First-principles data

formula	symmetry	method	remark	result	observed
BaSrO2	R-3m	HSE06	-	electronic permittivity 3.55; refractive index 1.88; birefringence 0.001; reflectance below the gap 0.094; electronic polarisability 8.41 Å³ per formula unit	-
cesium samarium zinc telluride CsSmZnTe₃	Cmcm	r2SCAN and r2SCAN+rVV10	-	electronic permittivity 6.15; ionic permittivity 5.75; refractive index 2.48; birefringence 0.428; reflectance below the gap 0.181; electronic polarisability 32.9 Å³ per formula unit	-
copper gallium aluminum sulfide Cu₂GaAlS₄	I-42m	r²SCAN	-	electronic permittivity 6.59; ionic permittivity 2.25; refractive index 2.57; birefringence 0.089; reflectance below the gap 0.193; electronic polarisability 22.9 Å³ per formula unit	-
AgBiFe₂O₈	P1	HSE06	-	electronic permittivity 9.41; refractive index 3.07; birefringence 1.018; reflectance below the gap 0.258; electronic polarisability 27.5 Å³ per formula unit	-
PbC₄NH₅S₂	P-1	r²SCAN	-	electronic permittivity 4.53; ionic permittivity 4.55; refractive index 2.13; birefringence 0.477; reflectance below the gap 0.130; electronic polarisability 22.1 Å³ per formula unit	-
Ba3CaGe2O6	P-3m1	r²SCAN	has imaginary modes	electronic permittivity 4.19; ionic permittivity 12.5; refractive index 2.05; birefringence 0.008; reflectance below the gap 0.118; electronic polarisability 26.2 Å³ per formula unit	-
alphaII-VO₅P	-	r2SCAN and r2SCAN+rVV10	-	electronic permittivity 4.43; ionic permittivity 7.76; refractive index 2.11; birefringence 0.266; reflectance below the gap 0.127; electronic polarisability 9.75 Å³ per formula unit	-
K2Pb(SO4)2	R-3m	HSE06	-	electronic permittivity 2.76; refractive index 1.66; birefringence 0.076; reflectance below the gap 0.062; electronic polarisability 16.1 Å³ per formula unit	refractive index = 1.712 (palmierite, at 589 nm)
AgCo2F6	P-1	HSE06	-	electronic permittivity 5.51; refractive index 2.35; birefringence 1.514; reflectance below the gap 0.162; electronic polarisability 16.5 Å³ per formula unit	-
Cd₄TeSeS₂	I-42m	r2SCAN and r2SCAN+rVV10	-	electronic permittivity 6.34; ionic permittivity 3.47; refractive index 2.52; birefringence 0.006; reflectance below the gap 0.186; electronic polarisability 34.3 Å³ per formula unit	-
barium zinc chromium oxide BaZnCr₂O₈	R-3	r²SCAN	-	electronic permittivity 3.96; ionic permittivity 6.18; refractive index 1.99; birefringence 0.075; reflectance below the gap 0.109; electronic polarisability 18.9 Å³ per formula unit	-
double perovskite TiMgLa₂O₆	-	HSE06	-	electronic permittivity 4.48; refractive index 2.12; birefringence 0.031; reflectance below the gap 0.128; electronic polarisability 15.7 Å³ per formula unit	-
CuTb₂Ge₄O₁₂	P-1	HSE06	-	electronic permittivity 3.23; refractive index 1.80; birefringence 0.071; reflectance below the gap 0.081; electronic polarisability 25.7 Å³ per formula unit	-
CaHPO₃·H₂O	P2₁/c	r2SCAN and r2SCAN+rVV10	-	electronic permittivity 2.57; ionic permittivity 3.66; refractive index 1.60; birefringence 0.036; reflectance below the gap 0.054; electronic polarisability 7.65 Å³ per formula unit	-
AlKH₄P₄O₁₄	P-1	HSE06	-	electronic permittivity 2.38; refractive index 1.54; birefringence 0.050; reflectance below the gap 0.045; electronic polarisability 19.6 Å³ per formula unit	-
VO	Pmmn	r2SCAN+U and HSE06	-	electronic permittivity 5.51; ionic permittivity 4.76; refractive index 2.35; birefringence 0.112; reflectance below the gap 0.162; electronic polarisability 2.87 Å³ per formula unit	-
calcium yttrium copper sulfide CaYCuS₃	Cmcm	HSE06	-	electronic permittivity 5.81; refractive index 2.41; birefringence 0.137; reflectance below the gap 0.171; electronic polarisability 18.2 Å³ per formula unit	-
strontium molybdenum nitride Sr₅Mo₂N₇	P-1	r²SCAN	-	electronic permittivity 5.32; ionic permittivity 9.05; refractive index 2.31; birefringence 0.123; reflectance below the gap 0.156; electronic polarisability 35.2 Å³ per formula unit	-
TeSe₂	P2₁	HSE06	-	electronic permittivity 10.1; refractive index 3.17; birefringence 0.965; reflectance below the gap 0.271; electronic polarisability 16.8 Å³ per formula unit	-
Sb6O5F8	P1	r2SCAN and r2SCAN+rVV10	-	electronic permittivity 3.36; ionic permittivity 18.6; refractive index 1.83; birefringence 0.174; reflectance below the gap 0.086; electronic polarisability 33.7 Å³ per formula unit	-
BaGeB₂O₆	R-3	r²SCAN	-	electronic permittivity 3.10; ionic permittivity 6.64; refractive index 1.76; birefringence 0.091; reflectance below the gap 0.076; electronic polarisability 11.5 Å³ per formula unit	-
Sr9Cu2Zn4O14	C2/m	r²SCAN	-	electronic permittivity 3.92; ionic permittivity 8.60; refractive index 1.98; birefringence 0.056; reflectance below the gap 0.108; electronic polarisability 52.5 Å³ per formula unit	-
magnesium zinc selenide Mg₄ZnSe₅	R3m	HSE06	-	electronic permittivity 4.57; refractive index 2.14; birefringence 0.024; reflectance below the gap 0.132; electronic polarisability 32.8 Å³ per formula unit	-
potassium phosphide KP	P2₁2₁2₁	r2SCAN and r2SCAN+rVV10	-	electronic permittivity 5.71; ionic permittivity 3.53; refractive index 2.39; birefringence 0.647; reflectance below the gap 0.168; electronic polarisability 7.93 Å³ per formula unit	-